Simulation summary

With PBEsol, we obtain for a 2D sheet of TlGaSSe (remark: doubtful) an EA of 4.60 eV. With PBEsol, we obtain for InGaMgO4 (R3m) ([0001] axis strained uniaxially by +1%) a unit cell dimension a of 3.335 Å, a length of lattice vector c of 25.56 Å, a theoretical density of 5.520 g/cm³, an average nearest-neighbor distance of 1.992 Å, a distance from gallium to the closest atom in its first coordination shell of 1.927 Å and a longest Ga–X distance (X = first-shell neighbor) of 1.968 Å.